Computed values

formula  case  functional  C effective coordination number  average length of bonds to C [angstrom]  O effective coordination number  average length of bonds to O [angstrom]
rock salt Al0.75Sc0.25N with C on 4.17% of the anion sites and O on 4.17% of the anion sites  σ = 0, single SQS configuration, Al<sub>36</sub>Sc<sub>12</sub>C<sub>2</sub>N<sub>44</sub>O<sub>2</sub>  r2SCAN+rVV10  5.8  2.078  5.0  2.110